Simulation summary

DFT (PBEsol) predicts that the AsIn$_3$PSb (100) surface [Imm2] (film 8.9 angstroms in thickness) has an E$_{vac}$ − E$_{CBM}$ of 4.10 eV. r2SCAN meta-GGA gives a two-dimensional (2D) nanosheet of O$_4$Sn$_3$Zn [Pmm2] (2 monolayers) a CBM effective mass of 0.70 m_0. PW91 gives ordered TiGa$_{0.5}$Al$_{0.5}$ [Pmmm] a calculated VBM–CBM gap of 0.00 eV. PET-OMat-S+D3(BJ) (machine-learned potential) predicts that ordered In$_{0.5}$Ga$_{0.5}$Sb [P3m1] has a C$_{44}$ of 17.21 GPa, a ν$_H$ of 0.294, a Vickers hardness predicted by an empirical model of 3.088 GPa, a polycrystalline P-wave velocity of 3.551 km s⁻¹, an isotropic aggregate V$_S$ of 1.918 km s⁻¹ and a Debye temperature (elastic) of 200.8 K. SevenNet-l3i5 (machine-learned potential) predicts that the NbO$_4$V (100) surface [Imm2] (film 3.9 angstroms in thickness) has a specific surface energy of 0.41 J m⁻². DFT (PBEsol) predicts that PdPt3Ge4 [Pm] has a DOS near E$_F$ (about ±0.4 eV) of 0.271 states/eV per atom and a mixing energy relative to PtGe and PdGe in the Pnma structure of -7.543 meV per atom. DFT (PBE) gives a $\mathrm{Te_{Sb}}$ center in ordered AlP$_{0.5}$As$_{0.25}$Sb$_{0.25}$ [R3m] (1 out of 4) a lattice parameter a of 4.060 Å, a lattice parameter c of 39.69 Å, a mean distance between the dopant and its 4 nearest neighbours of 2.707 Å and a ΔV$_{atom}$/V$_{atom}$ of -0.307 %. DFT (PBEsol) gives SiMo4Ge7 [Pm] a lattice parameter a of 6.286 Å, a b of 3.425 Å, a lattice parameter c of 8.521 Å and a conventional unit-cell parameter β of 90.08 deg.